Simulation summary

| Compound | Symmetry | Case | Method | Remark | Result |
|---|---|---|---|---|---|
| hydroxylated α-cristobalite SiO$_{2}$(101) (single silanols, 4.9 OH/nm²) | - | reaction O-H* + Pd(acac)2 → O-Pd(acac)* + Hacac (first ligand exchange), in-plane supercell area of 1.63 nm² | RPBE//r2SCAN+rVV10 | not checked against measurements | E(pre-reaction complex) − E(surface) − E(gas-phase reactant) 0.16 eV; net energy change from isolated reactants to isolated products 1.55 eV; overall reaction energy at the most favourable site found (isolated reactants → isolated products) 1.01 eV; reaction energy ΔE from non-interacting reactants to adsorbed products, desorption not included 1.00 eV; energy of desorption of the volatile reaction product 0.55 eV |
| β-Si$_{3}$N$_{4}$(0001) with 6.0 NH$_{2}$/nm² and 6.0 NH/nm² | - | band of the rock of CH3 bonded to Si (the higher in wavenumber of 2 such; 2 modes per cell) at the reacting site after the step N-H* + SiMe2(NMe2)2 → N-SiMe2(NMe2)* + HNMe2, in-plane cell area of 1.5 nm² | r2SCAN+rVV10 | not checked against measurements; the product may have lower forms | IR band intensity per simulation cell (electric field along the surface normal) 1.3 km/mol |
| bare WC(0001), ending in W | - | ordered monolayer of the phosphonic acid C10H6F17O3P (R-PO(OH)2 → RPO3H* + ½ H2, R = 1H,1H,2H,2H-perfluorodecyl), 2.73 molecules per nm², 1 per cell | optB88-vdW on rev-vdW-DF2 geometries | not checked against measurements | average reaction energy per adsorbate (uncoated surface and gas as reference, negative = favourable) -3.78 eV |
| C | Fd-3m | Fe on C's site, in its lowest form at each charge | HSE06 | - | trap level E$_{t}$ − E$_{v}$ (0/-1) 3.99 eV; pressure coefficient of the energy separation from the VBM up to the (0/-1) level 5 meV/GPa; pressure derivative of the (0/-1) level depth below the conduction-band minimum 0 meV/GPa |
| (Ca, Ti)-codoped w-GaN with Ca on 8.33% and Ti on 8.33% of cation sites | - | (0001) film, 0% biaxial strain, one Ga$_{40}$Ca$_{4}$Ti$_{4}$N$_{48}$ SQS, single-domain | LDA | the same calculation in r2SCAN+rVV10 missed its lab check | piezoelectric charge constant d$_{33}$,f of a clamped film, perpendicular to the film plane 3.87 pm/V |
| GaAs | F$\bar{4}$3m, #216 | ordered alloy with Mn on 1 of 8 Ga sites, Ga$_{7}$MnAs$_{8}$ (F$\bar{4}$3m), uncharged cell, pure shear stress on (111) along [11$\bar{2}$], other stresses zero | PBEsol | - | Cauchy shear stress at 1.4% shear strain 0.36 GPa; Cauchy shear stress at 3.5% shear strain 0.87 GPa; Cauchy shear stress at 7% shear strain 1.63 GPa; Cauchy shear stress at 10.5% shear strain 2.30 GPa; Cauchy shear stress at 14% shear strain 2.90 GPa; Cauchy shear stress at 17.5% shear strain 3.43 GPa |
| unsupported (001) nanosheet comprising 6 cationic layers of orthorhombic Pca21-HfO$_{2}$ | - | polar axis along c, 1×2 supercell, positive face with 2 added OH⁻ and negative face with 2 added H⁺, 1 substitutional Al on Hf and 1 substitutional F on O per 52 Å² cell, dopants in the outermost cation plane on the negative side | r2SCAN on r2SCAN+rVV10 geometries | the same calculation in r2SCAN+rVV10 missed its lab check; includes a rearrangement of a face with the dopants in the middle | segregation energy E$_{seg}$ relative to the slab centre (negative = favourable) -1.168 eV per Al |
| clean Mo(110) surface | - | band of the up-and-down vibration of H bonded to three Mo (mixed with the in-plane vibration of H bonded to three Mo; one mode per cell) at the reacting site after the step EtSH → SEt* + H* (EtSH dissociates at a bond to H), in-plane cell area of 1.1 nm² | r2SCAN+rVV10 | not checked against measurements; the product may have lower forms | IR band intensity per simulation cell (electric field along the surface normal) 0.4 km/mol |
| antipolar Pbca phase of HfO$_{2}$ with 6.25% Sn substitution on the cation sublattice | - | Hf$_{30}$Sn$_{2}$O$_{64}$ SQS supercell, one configuration, matched to the polar phase's (001) plane at +2% biaxial strain, own lowest-energy orientation | HSE06 on r2SCAN+rVV10 geometries | not checked against measurements | computed energy gap (counting any defect levels) 5.50 eV |
| hydroxylated monoclinic ZrO$_{2}$($\bar{1}$11) surface (4.5 bridging OH/nm²) | - | O atom (bonded to H and O; donating an H bond to O) of intact adsorbed H2O2, adsorption density 0.75 nm⁻² | r2SCAN on r2SCAN+rVV10 geometries | at best metastable, as a reacted form is lower; a bond of the surface opens | Bader charge on O in the ground state -0.64 e |
| Ir(111), with a quarter layer of O in fcc hollows (2×2) | - | Cl atom (bonded to W, and to Ir of the surface; Cl-W 2.82 Å, Cl-surface Ir 2.34 Å) of intact adsorbed WOCl4, coverage 0.98 per nm² | RPBE ΔSCF on r2SCAN+rVV10 geometries | its lab check passed, but had no case like this; partly dissociated, with a bond stretched by over 18%; at best metastable, as a reacted form is lower; a bond of the surface opens | BE(Cl 2p3/2) relative to the Fermi edge with single-line experimental calibration 197.51 eV |
| H-terminated Si(100)-(2×1) (one H per dimer atom) | - | C atom (in C5HCuF6O2; bonded to O and 2 C; one of 2 alike) of the adsorbed product of the step Si-H* + Cu(hfac)2 → Si-Cu(hfac)* + Hhfac, adsorption density 0.85 nm⁻² | r2SCAN ΔSCF on r2SCAN+rVV10 geometries | not checked against measurements; the product may have lower forms; less sure, as electrons probably drifted into a level that the hole pulls down | shift in C 1s core ionisation energy relative to carbon attached to 4 H in CH$_{4}$ gas 0.93 eV; final-state contribution to the C 1s core-level shift relative to C bonded to 4 H in gas-phase CH$_{4}$ -2.75 eV |